First-principles data

When the etch step (*Ge)GeF3 + Br(g) → *Ge• + GeBrF3(g) (Br• breaking the last Ge-Ge back bond; once the site has reacted with 2 F2) on mono-F-terminated Ge(110), one F per top-layer Ge (A = 1.36 nm² per surface cell) is calculated with transition-state theory on HSE06-D3(BJ)//r²SCAN+rVV10 (remark: this method missed its lab check on barriers; semilocal DFT tends to lower or remove radicals' barriers), the common logarithm of the elementary-step rate constant in s⁻¹ at 25 °C, referenced to the adsorbed state is 5.8 and the common logarithm of the elementary-step rate constant in s⁻¹ at 250 °C, referenced to the adsorbed state is 8.6. We ran transition-state theory on HSE06-D3(BJ)//r²SCAN+rVV10 on the reaction O-H* + Pd(acac)2 → O-Pd(acac)* + Hacac (first ligand exchange) on OH-terminated α-cristobalite SiO₂(101) with 4.9 OH nm⁻² as single silanols (lateral cell size 1.63 nm²) (remark: r2SCAN+rVV10 missed its lab check on barriers; the products lie above the transition state) and found that its decadic logarithm of the unimolecular rate constant (s⁻¹) for reaction of the adsorbed complex at 100 °C is -2.6, its decadic logarithm of the unimolecular rate constant (s⁻¹) for reaction of the adsorbed complex at 200 °C is 0.5, its decadic logarithm of the unimolecular rate constant (s⁻¹) for reaction of the adsorbed complex at 300 °C is 2.6 and its decadic logarithm of the unimolecular rate constant (s⁻¹) for reaction of the adsorbed complex at 400 °C is 4.1. When the reaction H* + H* → H2(g) (recombinative desorption) at two top atoms that face each other across a trough (Ge-H and Ge-H) on Si(110)-H surface (lateral cell area of 1.25 nm²) is calculated with transition-state theory on RPBE//r²SCAN+rVV10 (remark: r2SCAN+rVV10 missed its lab check on barriers), the log10 of the rate constant in s⁻¹ at 400 °C is 2.1, the log10 of the rate constant in s⁻¹ at 600 °C is 5.0, the log10 of the rate constant in s⁻¹ at 800 °C is 6.8 and the log10 of the rate constant in s⁻¹ at 1000 °C is 8.1. We ran transition-state theory on ωB97M-V//r²SCAN+rVV10 on the reaction O-H* + InMe3 → O-InMe2* + CH4 (first ligand exchange) on hydroxylated bixbyite Y₂O₃(111) with 3.1×10¹⁴ cm⁻² bridging OH groups (lateral cell area of 1.94 nm²) (remark: r2SCAN+rVV10 missed its lab check on barriers) and found that its log k (base 10, s⁻¹) referenced to the adsorbed state, T = 100 °C is -6.0, its log k (base 10, s⁻¹) referenced to the adsorbed state, T = 200 °C is -2.0, its log k (base 10, s⁻¹) referenced to the adsorbed state, T = 300 °C is 0.6 and its log k (base 10, s⁻¹) referenced to the adsorbed state, T = 400 °C is 2.5. When the etch step (*N)2(*NH)Ti(NH2) + HF(g) + H2O(g) → (*N)2(*NH)TiF + H2O(g) + NH3(g) (HF replacing NH2, with H2O as the proton's relay; Ti in place of the reacting Si atom) on β-Si₃N₄(0001) with surface group densities of 6.0 nm⁻² for NH₂ and 6.0 nm⁻² for NH (1.50 nm² slab model) is calculated with transition-state theory on r²SCAN+rVV10 (remark: this method missed its lab check on barriers; a higher saddle may lie on the way; a proton is already shared or passed in the adsorbed state), the decadic logarithm of the barrier-crossing rate constant in s⁻¹ from the adsorbed state at 25 °C is 5.8, the decadic logarithm of the barrier-crossing rate constant in s⁻¹ from the adsorbed state at 250 °C is 8.7 and the decadic logarithm of the barrier-crossing rate constant in s⁻¹ from the adsorbed state at 600 °C is 10.3. We ran transition-state theory on HSE06-D3(BJ)//r²SCAN+rVV10 on the etch step (*O)2Si(OH)2 + H2O(g) + H2O(g) → (*O)Si(OH)3 + *OH + H2O(g) (H2O breaking the Si-O back bond, with a second H2O as the proton's relay; once the site has reacted with 1 H2O) on amorphous Si₂N₂O terminated with 1.7 NH₂, 3.4 OH and 3.4 NH groups per nm² (initial d(Si-O) = 1.61, 1.62, 1.64, 1.65 Å at the reacting Si, 1.65 Å bond broken, cell area 1.18 nm²) (remark: r2SCAN+rVV10 missed its lab check on barriers; a higher saddle may lie on the way; its edge-sharing tetrahedra may be unusually reactive; one patch of a glass that a learned potential made; one site of one small amorphous model; the reference surface relaxed to a lower form; the surface is metastable, as it has a lower form) and found that its decadic logarithm of the barrier-crossing rate constant in s⁻¹ from the adsorbed state at 25 °C is -11.2, its decadic logarithm of the barrier-crossing rate constant in s⁻¹ from the adsorbed state at 250 °C is -1.0 and its decadic logarithm of the barrier-crossing rate constant in s⁻¹ from the adsorbed state at 600 °C is 4.4. We ran transition-state theory on r²SCAN+rVV10 on the reaction H2O(g) + H* → OH* + H2(g) (exchange with a surface group; the molecule's H atom bonds to the surface group's H atom, and the rest of the molecule stays on the surface) at a surface Al atom on otherwise pristine AlN(112̄0) surface (lateral cell size 1.07 nm²) (remark: not checked against measurements; a lower path may exist; the saddle may be that of another motion) and found that its decadic logarithm of the unimolecular rate constant (s⁻¹) for reaction of the adsorbed complex at 1100 °C is 10.8, its decadic logarithm of the unimolecular rate constant (s⁻¹) for reaction of the adsorbed complex at 1350 °C is 11.6 and its decadic logarithm of the unimolecular rate constant (s⁻¹) for reaction of the adsorbed complex at 1600 °C is 12.2. We ran transition-state theory on RPBE//r²SCAN+rVV10 on the reaction WF6 → WF5* + F* (dissociative adsorption) on bare TiN(100) (1.16 nm² cell) (remark: r2SCAN+rVV10 missed its lab check on barriers; its electronic state is in doubt; the path was followed in a higher electronic state) and found that its log k (base 10, s⁻¹) referenced to the adsorbed state, T = 100 °C is 6.8, its log k (base 10, s⁻¹) referenced to the adsorbed state, T = 200 °C is 8.1, its log k (base 10, s⁻¹) referenced to the adsorbed state, T = 300 °C is 9.0 and its log k (base 10, s⁻¹) referenced to the adsorbed state, T = 400 °C is 9.6. When the reaction Ga(CH3)2* → GaCH3* + CH3* (decomposition of an adsorbed fragment; the group's CH3 moves to a surface In atom that is bonded to its site, and its Ga atom bonds to a surface P atom that is two bonds from its site) at two bonded surface atoms (In-CH3 and P-Ga(CH3)2) on otherwise clean InP(110) (1.47 nm² cell) is calculated with transition-state theory on r²SCAN+rVV10 (remark: this method missed its lab check on barriers), the log10 of the rate constant in s⁻¹ at 400 °C is 6.9, the log10 of the rate constant in s⁻¹ at 550 °C is 8.0 and the log10 of the rate constant in s⁻¹ at 700 °C is 8.7. We ran transition-state theory on RPBE//r²SCAN+rVV10 on the reaction H2O → OH* + H* (dissociative adsorption) on clean TiO₂(110) surface of rutile (lateral cell area of 1.15 nm²) (remark: r2SCAN+rVV10 missed its lab check on barriers; sensitive to the slab's thickness) and found that its log k (base 10, s⁻¹) referenced to the adsorbed state, T = 100 °C is 10.0, its log k (base 10, s⁻¹) referenced to the adsorbed state, T = 200 °C is 10.5, its log k (base 10, s⁻¹) referenced to the adsorbed state, T = 300 °C is 10.9 and its log k (base 10, s⁻¹) referenced to the adsorbed state, T = 400 °C is 11.1. We ran transition-state theory on HSE06-D3(BJ)//r²SCAN+rVV10 with a ωB97M-V cluster correction on the reaction GeCl4(g) + H* → GeCl3* + HCl(g) (exchange with a surface group; the two bonds swap partners) at a surface Si atom on Si(111)-H surface (lateral cell area of 1.15 nm²) (remark: not checked against measurements) and found that its log k (base 10, s⁻¹) referenced to the adsorbed state, T = 800 °C is 1.8 and its log k (base 10, s⁻¹) referenced to the adsorbed state, T = 1000 °C is 3.7. When the etch step *Mg + *OH + HCl(g) + H2O(g) → *Mg-Cl + H2O(g) + H2O(g) (HCl turning OH into H2O, with H2O as the proton's relay) on hydroxylated MgO(111), 13.1 bridging OH/nm² (0.91 nm² slab model) is calculated with transition-state theory on rev-vdW-DF2//r²SCAN+rVV10 (remark: not checked against measurements; a higher saddle may lie on the way; a lower path may exist; the products lie above the transition state; the saddle covers only a later part of the step; the saddle may be that of another motion), the log₁₀(k / 1 s⁻¹), barrier crossing from an intermediate, T = 25 °C is -1.0, the log₁₀(k / 1 s⁻¹), barrier crossing from an intermediate, T = 250 °C is 5.1 and the log₁₀(k / 1 s⁻¹), barrier crossing from an intermediate, T = 600 °C is 8.4.